Simulation summary

Task: estimate the HSE06+D3 result for C8H9NOS [No. 2].
Answer: cell parameter a 5.761 angstrom, b-axis lattice constant 8.196 angstrom, unit-cell edge length c 9.648 angstrom, volumetric mass density 1.387 g/cm^3, mean NN distance 1.146 angstrom and minimum distance from S to its nearest neighbors 1.666 angstrom

Q: What does GGA-PBEsol give for Nb2Ge [No. 139]?
A: The elastic Debye temperature θD is 422.1 K.

Task: estimate the MGGAC result for ordered SrS0.2Se0.8 [No. 71] (cell parameters taken from Ba5SSe4).
Answer: calculated Eg^dir 3.517 eV

Task: estimate the DFT-LDA result for Sn4Ge3Si3 [Imm2] (-4.5% biaxial strain in the (001) plane).
Answer: atomic volume 23.9 A^3/atom

Q: What does GAM give for RuPt2AgIr4 [No. 166]?
A: The electronic density of states near the Fermi level (within about 0.2 eV) is 1.007 states/eV per atom, the spin polarisation near the Fermi level is 4.73 % and the largest local magnetic moment (spin contribution) is 1.703 Bohr magnetons.

Task: estimate the HSE result for Ba2Pd4AuP3 [No. 115].
Answer: electronic density of states near the Fermi level (within about 0.2 eV) 0.366 states/eV per atom

Task: estimate the Vashishta (force field) result for 4H-silicon carbide [No. 186] (applied [1-100]–[0001] shear of +1.2%).
Answer: energy difference ΔE with respect to the unstrained lattice 0.597 meV/atom and shearing stress 1.504 GPa

Q: What does r²SCAN give for Br [C2/m] (remark: doubtful)?
A: The average electron effective mass is 0.45 mₑ.

Q: What does mBJ give for Cs2Sn2O5 [No. 12] (remark: doubtful)?
A: The mh* (harmonic average over directions) is 7.180 mₑ.

Q: What does vdW-DF-cx give for Zn2InSb2 [I4/mmm]?
A: The atomic volume is 24.3 A^3/atom.

Q: What does HSE give for CuCo2IO6 [No. 146]?
A: The magnetization M is 0.40 μB/atom.

Task: estimate the BEEF-vdW result for chromium monosilicide (CrSi) [No. 198] (under biaxial strain of +3% in the (111) plane, other dimensions fixed).
Answer: energy difference ΔE with respect to the unstrained lattice 30.55 meV/atom and average in-plane stress (tensile positive) 12.66 GPa

Task: estimate the HSE result for ordered Ba0.5Ca0.5N2 [No. 5] (applied [001]–[010] shear of +4.5%).
Answer: electronic density of states near the Fermi level (within about 0.2 eV) 0.321 states/eV per atom

Task: estimate the r²SCAN result for Au2CdSiS3Te [Cm].
Answer: atomic volume 24.1 A^3/atom

Q: What does MN15-L give for SrPtMnGe2 [No. 119]?
A: The magnetization M is 0.79 μB/atom.

Task: estimate the r²SCAN result for Hf2NiSi3 [No. 69].
Answer: atomic volume 15.3 A^3/atom